First-principles data

1. Cs2FeGaS4 [C2], +3% biaxial strain in the (001) plane, other dimensions held: LDA ⟨d_NN⟩ 2.567 Å, shortest S–X distance (X in the first shell) 2.237 Å, maximum first-shell S–neighbour separation r_max 2.271 Å
2. WTeO6, 2D sheet: PBEsol ⟨d_NN⟩ 1.846 Å, geometric thickness (center to center of the outermost atoms) 6.473 Å, cell parameter a 3.764 Å, unit-cell parameter b 3.765 Å, Te-site bond length averaged over the 5 nearest neighbours 1.935 Å
3. HfWO5 [No. 38], fixed TiWO5 cell: PBEsol ⟨d_NN⟩ 1.883 Å, Hf-site bond length averaged over the 5 nearest neighbours 1.960 Å
4. SnSb2O6 [No. 146], uniaxial [11-20] strain of +1.5%, laterally clamped: PBE+D3(BJ) ⟨d_NN⟩ 2.047 Å, shortest Sn–X distance (X in the first shell) 2.062 Å, maximum first-shell Sn–neighbour separation r_max 2.213 Å
5. CdF2, sheet: r²SCAN ⟨d_NN⟩ 2.256 Å, geometric thickness (center to center of the outermost atoms) 1.970 Å, cell parameter a 3.516 Å, F-site bond length averaged over the 3 nearest neighbours 2.256 Å
6. TiSSe [No. 156], fixed HfSSe cell: PBE+D3(BJ) ⟨d_NN⟩ 2.509 Å, Ti-site bond length averaged over the 6 nearest neighbours 2.537 Å
7. CoWP [No. 62], uniaxial [010] strain of +3%, laterally clamped: PBEsol ⟨d_NN⟩ 2.236 Å, shortest Co–X distance (X in the first shell) 2.171 Å, maximum first-shell Co–neighbour separation r_max 2.357 Å
8. In3N2P [Cm], +3.6% shear strain between [001] and [010]: PBE ⟨d_NN⟩ 2.253 Å, shortest P–X distance (X in the first shell) 2.457 Å, maximum first-shell P–neighbour separation r_max 2.540 Å
9. SrBrI, sheet: PBEsol ⟨d_NN⟩ 3.118 Å, geometric thickness (center to center of the outermost atoms) 3.343 Å, cell parameter a 4.618 Å, Sr-site bond length averaged over the 6 nearest neighbours 3.150 Å
10. MnFeCoNi [No. 156], fixed MnFePdNi cell: PBEsol (remark: doubtful) ⟨d_NN⟩ 2.465 Å, Co-site bond length averaged over the 12 nearest neighbours 2.538 Å
11. FeAuB8 [C2/m], on the lattice of FeCuB8: PBEsol ⟨d_NN⟩ 1.719 Å, Au-site bond length averaged over the 12 nearest neighbours 2.296 Å
12. Sb2Te2Se, sheet, +4% biaxial strain in its plane: PBEsol ⟨d_NN⟩ 2.818 Å, geometric thickness (center to center of the outermost atoms) 6.340 Å, shortest Se–X distance (X in the first shell) 2.605 Å, maximum first-shell Se–neighbour separation r_max 3.174 Å